Calculated properties

A neutral N vacancy in InAlNSb (P3m1) (36-atom cell, from the pure elements) was studied in r2SCAN, where its energy of formation equals 0.6 eV. Within PBEsol, a neutral Mo-on-Se antisite (site 2 of 5) in a sheet of NbMo4SSe9 (30-atom cell, from the pure elements) is found to have an energy of formation of 3.9 eV. Neutral V_{Ta} (6-fold site) in HfTa3C2 (P63/mmc, hexagonal) (relative to the pure elements, supercell of 48 atoms) was studied in PET-OMAD-S (machine-learned potential), where its energy of formation equals 5.1 eV. Within PBEsol, neutral Ag_{Au} (8-fold site) in Sr3Au9Ag2 (C2/m, monoclinic) (relative to the pure elements, supercell of 28 atoms) is found to have an energy of formation of 0.3 eV. Within r2SCAN, neutral H_{i} in PtInF6 (P-1, triclinic) (relative to the pure elements, supercell of 32 atoms) (remark: doubtful: it includes the strain energy of another functional's geometry) is found to have an energy of formation of -1.1 eV. Neutral O_{i} in LaCu2Zn10 (P-1, triclinic) (relative to the pure elements, supercell of 26 atoms) was studied in MACE-MPA-0 (machine-learned potential), where its energy of formation equals -3.0 eV. Within r2SCAN, neutral Te_{Sn} in CdSn2Te3 (I4/mmm, tetragonal) (relative to the pure elements, supercell of 30 atoms) is found to have an energy of formation of 1.0 eV. Within PBEsol, neutral Y_{Ag} in YPdAuAg (I-4m2, tetragonal) (relative to the pure elements, supercell of 32 atoms) is found to have an energy of formation of 0.8 eV. Within r2SCAN+D3(BJ)-ATM, a neutral Ca vacancy (4-fold site) in Ca3Pd2 (P4/mbm) (30-atom cell, Pd-rich) is found to have an energy of formation of 0.6 eV. Neutral V_{Al} in Nb2NiAl3 (P63/mmc, hexagonal) (relative to the pure elements, supercell of 36 atoms) was studied in HSE06 (remark: doubtful: it includes the strain energy of another functional's geometry), where its energy of formation equals 3.6 eV. Neutral In_{Ru} (next to 4 In, 6 Ru and 4 Zr) in Zr2Ru3In (P4/mmm, tetragonal) (relative to the pure elements, supercell of 24 atoms) was studied in PBEsol (remark: doubtful), where its energy of formation equals 1.3 eV. Within PBEsol, a neutral Au vacancy in AuCu2In (I-4m2) (36-atom cell, from the pure elements) is found to have an energy of formation of 1.1 eV. Within PBEsol+D3(BJ), a neutral Sb vacancy (site 2 of 3) in In2PSb (P3m1) (36-atom cell, from the pure elements) (remark: doubtful: it includes the strain energy of another functional's geometry) is found to have an energy of formation of 1.9 eV. Within vdW-DF-cx, neutral In_{Ga} (site 2 of 7) in ordered In0.125Ga0.875As (Pm, monoclinic) (relative to the pure elements, supercell of 32 atoms) (remark: doubtful: it includes the strain energy of another functional's geometry) is found to have an energy of formation of 0.5 eV. Within r2SCAN, a neutral Fe vacancy in BaMnFeAs2 (I-4m2) (25-atom cell, from the pure elements) (remark: doubtful) is found to have an energy of formation of 0.1 eV. Within HSE06, a neutral F vacancy in Mg2PbF6 (P-31m) (27-atom cell, from the pure elements) (remark: doubtful: it includes the strain energy of another functional's geometry) is found to have an energy of formation of 6.1 eV. Neutral Ge_{i} in SnGe11 (Pmm2, orthorhombic) (supercell of 24 atoms, under germanium-rich conditions) was studied in PET-MAD-S 1.6 (machine-learned potential), where its energy of formation equals 3.4 eV. Neutral Vac_{V} in CsVI3 (P63/mmc, hexagonal) (relative to the pure elements, supercell of 30 atoms) was studied in HSE06 (remark: not the ground state), where its energy of formation equals 3.3 eV. Within PBEsol, neutral Al_{i} in Ca2IrPt3Al4 (P-4m2, tetragonal) (relative to the pure elements, supercell of 30 atoms) is found to have an energy of formation of 1.9 eV. Neutral Ar_{i} in monoclinic Ba2CuSi2O7 (relative to the pure elements, supercell of 24 atoms) was studied in PBEsol (remark: doubtful: two programs disagree under PBEsol), where its energy of formation equals 1.9 eV. Within HSE06, neutral H_{i} in ordered Sn0.1Ge0.3Si0.6 (I-4m2, tetragonal) (relative to the pure elements, supercell of 30 atoms) (remark: doubtful: it includes the strain energy of another functional's geometry) is found to have an energy of formation of 1.7 eV. A neutral S vacancy (site 2 of 3) in K2Sn2S5 (C2/c) (36-atom cell, from the pure elements) was studied in r2SCAN, where its energy of formation equals 1.3 eV. Neutral H_{i} in ordered Cd0.8Hg0.2Te (Cm, monoclinic) (relative to the pure elements, supercell of 30 atoms) was studied in PBEsol (remark: doubtful), where its energy of formation equals 1.3 eV. Within LDA, neutral V_{K} (site 1 of 2) in K2YSbS4 (P2/m, monoclinic) (relative to the pure elements, supercell of 32 atoms) (remark: doubtful: it includes the strain energy of another functional's geometry) is found to have an energy of formation of 3.0 eV. Neutral V_{Ag} (site 5 of 5) in Ag5CuAl4 (Pm, monoclinic) (relative to the pure elements, supercell of 40 atoms) was studied in BEEF-vdW (remark: doubtful: it includes the strain energy of another functional's geometry), where its energy of formation equals 0.5 eV. A neutral Ir-on-Ta antisite in TaIr5 (Cmmm) (36-atom cell, Ta-rich) was studied in PET-MAD-S 1.6 (machine-learned potential), where its energy of formation equals 3.6 eV. Neutral S_{Se} in CaAl2S2Se2 (Cccm, orthorhombic) (relative to the pure elements, supercell of 56 atoms) was studied in LDA (remark: doubtful: it includes the strain energy of another functional's geometry), where its energy of formation equals -0.5 eV. Neutral V_{B} (next to 3 Fe and 6 Ni) in FeNiB (Pmma, orthorhombic) (relative to the pure elements, supercell of 36 atoms) was studied in HSE06 (remark: doubtful: it includes the strain energy of another functional's geometry), where its energy of formation equals 0.7 eV. Within PBEsol, neutral Zn_{Cd} (site 2 of 3) in MgCd3Zn2O6 (Pm, monoclinic) (relative to the pure elements, supercell of 24 atoms) is found to have an energy of formation of -0.9 eV. Within optB88-vdW, neutral Se_{i} in Sn4S3Se4Te (R3m, rhombohedral) (relative to the pure elements, supercell of 24 atoms) (remark: doubtful: it includes the strain energy of another functional's geometry) is found to have an energy of formation of 0.8 eV. Neutral Au_{Ag} (site 2 of 2) in PdAu12Ag3 (P4/mmm, tetragonal) (relative to the pure elements, supercell of 32 atoms) was studied in PET-OMat-S (machine-learned potential), where its energy of formation equals 0.2 eV. Within HSE06, neutral V_{Ge} (next to 1 Ge, 3 Pd and 5 Zr) in Zr2PdGe2 (C2/m, monoclinic) (relative to the pure elements, supercell of 30 atoms) (remark: doubtful: it includes the strain energy of another functional's geometry) is found to have an energy of formation of 2.1 eV.